Simulation summary

PBE gives Cu3In2AlO6 (C2/m) (remark: doubtful) an ε<sub>∞</sub> (isotropic average) of 5.420.
PBE gives Al-site Zn in Ta<sub>3</sub>AlC<sub>2</sub> (P6<sub>3</sub>/mmc, hexagonal) (dopant: Zn, 12.5%) a near-Fermi-level density of states (DOS, window half-width ≈ 0.4 eV) of 0.220 states/eV per atom.
WC gives Ru<sub>3</sub>Ga(100) surface (I4/mmm, tetragonal) (film thickness 7.4 Å) (remark: doubtful: it includes the strain energy of another functional's geometry) a surface energy σ of 2.6 J/m2.
HSE03 gives B substituting for C in AuAlC2N4 (C2/m) (16.7% B) a computed largest gap near E<sub>F</sub> of 2.982 eV and a computed E<sub>LUMO</sub> − E<sub>HOMO</sub> of 0.000 eV.